DFT results

Formula  Symmetry  System  Method  Remark  Result
gaseous B(tBu)Cl2⁺  -  doublet, cation of: (tert-butyl)dichloroborane  ωB97X-D3(BJ)  -  B–C interatomic distance (central atom to ligand) 1.891 Å; B–Cl interatomic distance (central atom to ligand) 1.684 Å; C–B–Cl angle 115 deg; Cl–B–Cl valence angle 131 deg
interstitial O at the metastable form of the coincidence interface of C54 TiSi2(001) with N-terminated wurtzite AlN(000-1)  -  most stable interstitial site, one solute atom per 0.79 nm², matched at 4:9 surface cells, rotated by 0.1°, AlN strained by 2.5% and 1.9%, with a the shortest axis and c the longest  r²SCAN  not checked against measurements; an idealized interface, with no sites tried inside the AlN; the clean interface may be only metastable  E_seg relative to a bulk TiSi2 interstitial site (negative = bound) -3.40 eV
reaction Ru(acac)2(CO)2* → Ru(acac)2(CO)* + CO* on Ru(0001) precovered with 1.3 acac per nm²  -  1.59 nm² cell, acac: acetylacetonate  RPBE//rev-vdW-DF2  any barrier to entering the layer is left out  ETS − E(gas-phase reactant) 1.26 eV
an isolated pair of neutral Ar and Hg atoms  -  lowest electronic state found  scalar-relativistic r2SCAN  -  E_HOMO at R = 0.7 Å -3.50 eV; E_HOMO at R = 0.8 Å -3.65 eV; E_HOMO at R = 0.9 Å -3.75 eV; E_HOMO at R = 1 Å -3.83 eV; E_HOMO at R = 1.1 Å -3.82 eV; E_HOMO at R = 1.2 Å -3.78 eV
hydrogen interstitial (H_i) in amorphous In-Zn oxide with In:Zn = 1:3  -  simulation cell of 153 atoms, sample ID 1, Fermi level at the conduction band bottom, energies vs. ½H2  DD-PBE0  a learned potential made the glass; the activation energy is too high, to judge by measurements  sum of the lowest formation energy and the long-range migration barrier, charge +1 0.33 eV
ferroelectric o-phase (Pca21) ZrO2 (001) layer between two grounded Hf-terminated HfN (111) contacts  -  NaCl-type HfN strained onto a film of 8 cation planes, sharp-interface monodomain model, polarization relative to the cubic CaF₂-type structure  TASK on r2SCAN+rVV10 geometries  the same calculation in r2SCAN+rVV10 missed its lab check; a band edge is near the Fermi level in r2SCAN+rVV10, so carriers may spill into the film; includes any change in the interface's bonding  n-type Schottky barrier for P away from the electrode relative to P toward it 1.00 eV
bare W(110) slab  -  reaction Zr(NMe2)4 → C8H23N4Zr* + H* (by C-H scission; Zr(NMe2)4 = tetrakis(dimethylamido)zirconium) at a full inhibitor layer of acetylacetone (enol) (bound by Hacac → C5H7O2* + ½ H2; 2.7 per nm²), less one molecule per cell,, cell footprint 1.48 nm², gas pressure set to 10 Pa  transition-state theory on rev-vdW-DF2//r2SCAN+rVV10  not checked against measurements; assumes that the H is carried off; with estimated vibrations  log₁₀ of the net reaction rate per surface site (s⁻¹) at 150 °C, side reactions ignored -2.0; log₁₀ of the net reaction rate per surface site (s⁻¹) at 250 °C, side reactions ignored -3.0; log₁₀ of the net reaction rate per surface site (s⁻¹) at 350 °C, side reactions ignored -3.6
clean TiN(100)  -  reaction C6H6 → C6H5* + H* (by C-H scission, with the H going to the surface's N), cell footprint 1.16 nm², gas pressure set to 10 Pa  transition-state theory on rev-vdW-DF2//r2SCAN+rVV10  this method missed its lab check on sticking probabilities; its electronic state is in doubt; the product can fall back, so it assumes a further step that takes 1 s; with estimated vibrations  log₁₀ of the net reaction rate per surface site (s⁻¹) at 150 °C, side reactions ignored -19.8; log₁₀ of the net reaction rate per surface site (s⁻¹) at 250 °C, side reactions ignored -18.2; log₁₀ of the net reaction rate per surface site (s⁻¹) at 350 °C, side reactions ignored -17.0; log₁₀ of the net reaction rate per surface site (s⁻¹) at 450 °C, side reactions ignored -16.2
OsY3  #62  crystal structure from r2SCAN, cell edges c, a, b in order of increasing length  r²SCAN  -  mean Fermi velocity vF 2.56 ×10⁵ m/s
amorphous In-Ga-Zn-O (In:Ga:Zn = 1:1:2)  -  O atom (neighbours Ga at 1.85 Å (which has 4 O), Zn at 1.98 Å (3 O), Zn at 2.01 Å (4 O), Zn at 2.29 Å (4 O); 2.66 Å from the defect) at an O vacancy holding one H (charge -1; as H on metal; the missing O was bonded to 1 In and 2 Zn; nearest metals Zn at 1.6 Å, Zn at 1.9 Å, In at 2.0 Å, Zn at 3.0 Å and Zn at 3.1 Å)  LAK ΔSCF on r2SCAN geometries  not checked against measurements; a learned potential made the glass; it may ionize in a larger cell; metals trap two of the electrons, and in HSE06 such forms are almost never as stable as charge +1; without the cell's charged background, about 0.2 eV higher per unit of positive charge  O 1s chemical shift in binding energy, referenced to the average of all O sites in the defect-free film -0.10 eV
non-crystalline Al2O3 with 7.2 surface OH groups per square nanometer  -  reaction O-H* + SiMe2(nBu)(NMe2) → O-SiMe2(nBu)* + HNMe2 (SiMe2(nBu)(NMe2) = butyl(dimethylamino)dimethylsilane), cell footprint 2.22 nm², gas pressure set to 10 Pa  transition-state theory on optB88-vdW//r2SCAN+rVV10  r2SCAN+rVV10 missed its lab check on sticking probabilities; a lower path may exist; one patch of a glass that a learned potential made; the slab has a lower form  Arrhenius Ea of the reaction from the adsorbed state at 250 °C 1.02 eV; log10 of the rate constant from the adsorbed state in s⁻¹ at 250 °C 2.4; common logarithm of the rate coefficient for the reverse process (per second) at 250 °C -2.4; log10 of the fraction of impinging molecules that react at 250 °C -4.8
gaseous Rh(NH2)(chd)⁻  -  doublet, anion of: amido(1,3-cyclohexadiene)rhodium  ωB97X-D3(BJ)  -  Hirshfeld charge on Rh 0.13 e; Hirshfeld charge of the amido ligand -0.42 e; Hirshfeld charge on the 1,3-cyclohexadiene ligand -0.71 e; Hirshfeld ρs(Rh) 0.78; Hirshfeld spin population ρs(amido) 0.05; Hirshfeld spin population on the 1,3-cyclohexadiene ligand 0.16
non-crystalline HfO2 with 6.7 surface OH groups per square nanometer  -  reaction FC6H4NH2 → FC6H4NH2* (which only swaps a proton with the surface), simulation cell cross-section 1.19 nm²  r2SCAN+rVV10  this method missed its lab check on barriers; a lower path may exist; one patch of a glass that a learned potential made; the saddle may be that of another motion; the step only swaps a proton, and leaves the molecule whole  activation barrier from the adsorbed state 1.17 eV; apparent barrier (transition state vs. separated reactants) -0.25 eV
bare Mo(110) slab  -  reaction [CHO2]* + Mo(CO)6 → [CHO2]Mo(CO)5* + CO at a full inhibitor layer of HCOOH (bound by HCOOH → CHO2* + ½ H2; 7.2 per nm²), less one molecule per cell,, cell footprint 1.54 nm², gas pressure set to 10 Pa  transition-state theory on rev-vdW-DF2//r2SCAN+rVV10  not checked against measurements; with estimated vibrations  Arrhenius Ea of the reaction from the adsorbed state at 250 °C 1.74 eV; log10 of the rate constant from the adsorbed state in s⁻¹ at 250 °C -3.7; common logarithm of the rate coefficient for the reverse process (per second) at 250 °C -2.1; Arrhenius-form activation energy for release of the gaseous product from the surface at 250 °C 1.66 eV; log10 of the desorption rate constant of the gaseous product in s⁻¹ at 250 °C 1.6; log10 of the fraction of impinging molecules that react at 250 °C -16.1
NiSi  #62  S at a vacancy trap on the Si sublattice, 6 Ni and 2 Si around the sulfur atom  PBEsol on rescaled r2SCAN geometries  not checked against measurements  interstitial S–vacancy binding energy without zero-point correction (positive = attractive) 4.28 eV; zero-point-corrected vacancy binding energy E_bind of interstitial S (ZPE from r2SCAN, positive when binding is favorable) 4.29 eV
α-quartz SiO2  #154  complex of a substitutional germanium impurity at the silicon site and interstitial oxygen, charge +1, spin 1/2, about C1 symmetry, nucleus: O with 1 O at 1.31 Å and 1 Ge at 1.93 Å, part of the defect and with the most spin  HSE  -  smallest-magnitude principal value of the ¹⁷O hyperfine tensor 40.6 MHz; ¹⁷O A-tensor eigenvalue of intermediate magnitude 44.8 MHz; ¹⁷O HFC principal value Aii (greatest in magnitude) -228 MHz; core-polarisation term of the isotropic ¹⁷O HFCC 74.6 MHz
Ir  #225  oxygen interstitial, P_H2O = P_H2 = 1 bar, solid solution only, compounds not considered  PBEsol on rescaled r2SCAN geometries  the same calculation in r2SCAN missed its lab check on heats of solution  base-10 logarithm of the solid solubility of oxygen at 100 °C in atoms per matrix atom -68.0; base-10 logarithm of the solid solubility of oxygen at 400 °C in atoms per matrix atom -38.7; base-10 logarithm of the solid solubility of oxygen at 800 °C in atoms per matrix atom -25.0
Si(110) covered with hydrogen except at the reacting site  -  band of the Si-H stretch of SiH bonded to three Si (2 modes per cell) at the reacting site before the step AsH3(g) → AsH2* + H* (at two bonded surface atoms (bare Si and bare Si)), supercell cross-section 1.3 nm²  rev-vdW-DF2  -  average length of the stretching bonds 1.509 Å
ionizing collision of an electron with a free MoFCl molecule producing MoCl + F⁺ + 2e  -  -  ωB97M-V//ωB97X-D3(BJ)  not checked against measurements  thermochemical onset at 0 K 22.53 eV
Cu  #225  decohesion at a (111) layer of interstitial fluorine atoms, 4.52 F atoms/nm² (1 per 4 primitive surface cells), charge-neutral supercell, cleaved between atomic layers 2.06 Å apart  r2SCAN+rVV10 on r2SCAN geometries  not checked against measurements  change in relaxed ideal work of fracture per F atom (energy at the new surface minus that in the bulk, negative if embrittling) -3.29 eV; relative change in relaxed cleavage energy compared with the pristine crystal -63.9 %; relaxed work of separation W_sep (both surfaces combined) 1.343 J m⁻²
OH⁻-mediated Ge–Si bond scission in the SiGe model cluster GeH(SiH3)(OH)-SiH3 in water  -  3 extra explicit H2O, [etchant] = 1 M, associative pathway  LC-ωPBE-D3(BJ)/SMD//B3LYP-D4  this method missed its lab check; the change with temperature is unreliable; ωB97M-V's barriers for Ge and SiGe are far above those from measured etch rates  common logarithm of the transition-state theory (TST) rate per bond per second in 1 molar etchant at 80 °C -2.9
V + Re system (two neutral atoms in free space)  -  lowest-energy electronic solution found  scalar-relativistic r2SCAN  -  energy difference ΔE between the second-lowest and lowest electronic configurations found at a separation of 0.7 Å 0.29 eV; energy difference ΔE between the second-lowest and lowest electronic configurations found at a separation of 1.3 Å 0.99 eV
the reaction W(C6H6)* → W(cyclo[CCHCHCHCHCH])* + H* on Si-terminated tetragonal WSi2(112)  -  -  RPBE//rev-vdW-DF2  this method puts whole depositions too far uphill  reaction energy E_rxn, non-interacting separate adsorbates -0.25 eV
CH3 substituting for N in freestanding monolayer h-BN  -  -  r2SCAN+rVV10  -  thermodynamically stable charge state with the Fermi level at mid-gap 0.00 e
non-crystalline In-Ga oxide of metal composition In:Ga = 3:1  -  In atom (bonded to 6 O; 2.92 Å from the defect) at interstitial H (charge +1; as a hydroxyl; nearest metals In at 2.6 Å, In at 2.7 Å, In at 2.8 Å, In at 2.9 Å and In at 3.0 Å)  r²SCAN  such values missed their lab check, which had only other elements; a learned potential made the glass; includes a lasting rearrangement of the glass  ¹¹⁵In nuclear quadrupole coupling constant (C_Q) -118 MHz; asymmetry ηQ of the quadrupole coupling tensor 0.29
Cu(C3H4N2)(H2O)5²⁺ (aq)  -  octahedral, doublet, ligand bound by 1 ring N, protonated at ring N; ligand, in any protonation state: pyrazole  B3LYP-D4/C-PCM with 12 explicit outer waters  -  average distance between Cu and the coordinating ring N of the ligand 1.984 Å; average Cu–Ow bond distance 2.198 Å; number of solute–outer water hydrogen bonds with the solute as donor 10; number of hydrogen bonds donated to the solute by outer-shell water molecules 4
low-density amorphous InGaZnO4 (5.24 g/cm³)  -  O atom (bonded to 1 In and 2 Ga; 2.97 Å from the defect) at an O vacancy holding one H (charge +1; as H on metal; the missing O was bonded to 2 Ga and 1 Zn; nearest metals Ga at 1.7 Å, Zn at 1.8 Å, Ga at 2.8 Å, Zn at 3.4 Å and Ga at 3.7 Å)  LAK on r2SCAN geometries  such values missed their lab check; a learned potential made the glass; the structure isn't a minimum in HSE06; includes a lasting rearrangement of the glass  ¹⁷O quadrupolar coupling constant C_Q 5.57 MHz
amorphous In-Ga-Zn oxide (In:Ga:Zn = 2:3:1)  -  In atom (neighbours O at 2.02, 2.05, 2.06 and 2.13 Å; nearest metal Ga at 3.24 Å; 2.78 Å from the defect) at an O vacancy (charge +1; the missing O was bonded to 2 In and 2 Ga; nearest metals Ga at 1.9 Å, In at 2.3 Å, Ga at 2.5 Å, In at 2.8 Å and In at 3.6 Å)  HSE06 on r2SCAN geometries  not checked against measurements; a learned potential made the glass; it may ionize in a larger cell; this method's Ga and In couplings were 30 to 70% too small in two measured radicals; the isotropic part lacks core polarization; this form is never the stable one in HSE06  A_iso(¹¹⁵In) 96.0 MHz; principal hyperfine parameter Aii of ¹¹⁵In (smallest in magnitude) 92.0 MHz; ¹¹⁵In hyperfine coupling tensor principal component (intermediate in magnitude) 93.0 MHz; principal hyperfine parameter Aii of ¹¹⁵In (largest in magnitude) 103 MHz
Yb dopant on the Al sublattice at the (21-30)-plane 180° domain wall in wurtzite AlN  -  IDB* structure, kink-kink separation 2.5 cells, kink-mediated wall motion using the existing kinks, defect charge state q = 0, areal density 1/(82 Å²) on the wall  LDA on r2SCAN+rVV10 geometries  not checked against measurements  Eb (wall step through the defect, easier direction) 0.767 eV; domain-wall step barrier through the defect, harder direction 0.792 eV; Ea for domain-wall motion past the defect (overall, easy direction) 1.096 eV; overall activation energy for the domain wall to cross the defect, harder direction 1.123 eV; Eb of the pristine domain wall (same wall area) 0.976 eV
non-crystalline In-Ga oxide of metal composition In:Ga = 1:5  -  In atom (bonded to 6 O; 3.26 Å from the defect) at interstitial H (charge +1; as a hydroxyl; nearest metals Ga at 2.3 Å, Ga at 2.4 Å, Ga at 2.5 Å, In at 3.1 Å and In at 3.2 Å)  r²SCAN  not checked against measurements; a learned potential made the glass; without the cell's charged background, about 0.2 eV higher per unit of positive charge; with the core hole its sign may differ  initial-state In 1s core-level binding energy shift relative to the In average in the defect-free film -0.06 eV; initial-state ΔBE(In 1s) vs. the same atom without the defect 0.25 eV
aqueous conversion of [PbCl2(H2O)] (trigonal pyramidal, singlet) to [PbCl2(H2O)2] (seesaw, singlet)  -  liquid water as the balancing species  ωB97M-V/SMD//B3LYP-D4 with 12 explicit outer waters and a learned potential's vibrations  not checked against measurements; unsure by about 10 kJ/mol  ΔG° at 25 °C 6.0 kJ/mol
Al-doped 3C-SiC (F-43m) with 3.7% of the Si sites substituted (1.8×10²¹ cm⁻³)  -  periodic neutral impurities, r2SCAN lattice of the undoped host  r²SCAN  the same calculation in HSE06 missed its lab check  change in m_opt with SOC relative to without SOC (undoped host, RBA, matched hole density) 0.0 %